With DFT-r2SCAN, we obtain for beta-magnesium pyrophosphate a ρ of 3.15 g/cm³, a decomposition energy (negative if stable) of -20 meV per atom and a crystal binding energy relative to isolated atoms of 5.50 eV atom⁻¹. In experiments on Mg2P2O7 (monoclinic, P21/c), the density is 3.06 g/cm³. With DFT-r2SCAN, we obtain for Mn7Co (space group Im-3m, cubic) a ΔHf of -0.02 eV atom⁻¹. With HSE06+D3, we obtain for Cd3Zn2TeSe4 (space group P1, triclinic) a ΔHf of -0.69 eV atom⁻¹. With DFT-r2SCAN, we obtain for the (110) surface of In2S3 (space group Cc) (remark: perhaps lowered by a distortion) a surface energy of 0.39 J m⁻². With DFT-r2SCAN, we obtain for the (012) surface of Dy4HgS2 (space group Cmcm) a surface energy of 1.09 J m⁻². With r2SCAN+U, we obtain for the (120) surface of orthorhombic lanthanum ferrite (space group Pnma, orthorhombic) a surface energy of 1.32 J m⁻². Calculations on the (101) surface of Ta2Be (space group I4/mcm, tetragonal) with DFT-r2SCAN yield a surface energy of 3.05 J m⁻². With r2SCAN+U+rVV10, we obtain for the (011) surface of Ba2Cu2O5 (space group Pna2_1, orthorhombic) a surface energy of 0.83 J m⁻². With DFT-r2SCAN, we obtain for LaThH4 (space group P4/mmm) a modulus of elasticity in shear of 37 GPa and an E-modulus of 96 GPa. Calculations on CdPtSeO6 (space group P-31c, trigonal) with DFT-HSE06 yield a calculated minimum direct band gap of 3.36 eV. Calculations on BiIn3Te2 (space group I4/mmm, tetragonal) with the RPA on the volume (on r2SCAN's orbitals) yield a RPA equilibrium volume of 29.68 Å3/atom. With DFT-r2SCAN, we obtain for BiIrO4 (space group C2/c, monoclinic) a modulus of elasticity in shear of 67 GPa and an E-modulus of 166 GPa. With DFT-r2SCAN, we obtain for ordered Sc3.5In1.5N (space group Cmmm, orthorhombic) a bulk elastic modulus of 97 GPa. With r2SCAN+rVV10, we obtain for suolunite (Ca2Si2O5(OH)2·H2O) a modulus of elasticity in shear of 46 GPa and an E-modulus of 114 GPa. With r2SCAN+rVV10, we obtain for CuMgInTe3 (space group Cm) a ΔHf of -0.54 eV atom⁻¹. Calculations on CaCrF5 (space group C2/c, monoclinic) with PBEsol+DMFT at 600 K, paramagnetic yield a maximum root-mean-square z component of the instantaneous local moment in DMFT of 3.01 Bohr magnetons, a max. long-lived local moment mz (DMFT, PM phase) of 2.93 Bohr magnetons and a DMFT band gap in the paramagnetic phase of 4.1 eV. Calculations on Fe3Ru (space group P-6m2) (no spin) with DFT-r2SCAN yield a modulus of elasticity in shear of 188 GPa and an E-modulus of 471 GPa. Calculations on manganese(II) arsenate (space group P2_1/c, monoclinic) with r2SCAN+U yield a bulk elastic modulus of 80 GPa. With DFT-r2SCAN, we obtain for Re3Co (space group P6_3/mmc, hexagonal) a cell volume per atom of 13.5 Å3/atom. Calculations on Ca2(O2)F2 (space group C2/m) with DFT-r2SCAN yield a modulus of elasticity in shear of 45 GPa and an E-modulus of 116 GPa. Calculations on SrMnN2 (space group P2_1/c, monoclinic) with PBEsol+DMFT at 600 K, paramagnetic yield a maximum root-mean-square z component of the instantaneous local moment in DMFT of 2.30 Bohr magnetons, a max. long-lived local moment mz (DMFT, PM phase) of 1.33 Bohr magnetons and a calculated paramagnetic-phase band gap from dynamical mean-field theory of 0.0 eV. Calculations on RbBaP3O9·3H2O (space group P-1, triclinic) with r2SCAN0 yield a calculated bandgap of 8.27 eV. Calculations on Rb3CoBr5 (space group Pnma, orthorhombic) with r2SCAN+U+rVV10 yield a cell volume per atom of 34.2 Å3/atom. With r2SCAN+U, we obtain for MnSnO4 (space group Cmmm) a cell volume per atom of 10.7 Å3/atom.